IrPS (No. 198), +2.4% axial strain in the [001] direction | HSE06 hybrid DFT | mass density: 9.298 g cm⁻³ | nearest-neighbor distance averaged over all atoms: 2.227 angstrom | shortest bond length from P to its first coordination sphere: 2.171 angstrom | largest P–ligand distance in the first coordination shell: 2.369 angstrom | average transverse strain: -0.323 % [measured: unstrained IrPS (pyrite type): density = 9.4 g/cm³ (298 K, X-ray density)]
ordered NbSe0.75S0.25 (No. 187), pressurized to 15 GPa | vdW-DF-cx | calculated electronic band gap: 0.00 eV
Li4Rb2KCsTe4 (No. 107) | optPBE-vdW (remark: doubtful) | directional harmonic mean hole mass ⟨1/m_h*⟩⁻¹: 0.849 m_e
CdHg4SeTe4 (No. 160) | M08-SO | calculated E_g (direct): 0.905 eV
AlIn2GaPSb3 (Pm) | DFT-LDA | formation enthalpy: -0.11 eV/atom
In2B3N2Sb3 (Imm2) | DFT (PBEsol) (remark: doubtful) | density of states within about 0.2 eV of the Fermi energy: 0.306 states/eV per atom
AlPdCaSi2 (No. 119), ε_biax = +3.6% in the (100) plane | HSE06 hybrid DFT | softest optical mode frequency at q = 0 (negative if unstable): 61.88 1/cm
γ-gallium selenide (No. 160) | r2SCAN+rVV10 (remark: doubtful: it includes the strain energy of another functional's geometry) | energy difference ΔE with respect to the P63/mmc phase: -0.42 meV/atom
Cs2GeCl4Br2 (No. 139) | DFT-LDA | incompressibility: 19 GPa
HfNbVN3 (P312) | PET-OMat-S (machine-learned potential) | softest optical mode frequency at q = 0 (negative if unstable): 122.2 1/cm
cinnabar (mercury sulfide), +1.5% [0001]/[1-100] shear strain | HISS | calculated electronic band gap: 2.99 eV [measured: unstrained HgS (red HgS, P3121): band gap = 2.1 eV]
Ti3Ta5C4 (No. 8) | HSE06 hybrid DFT | volume: 13.4 A^3/atom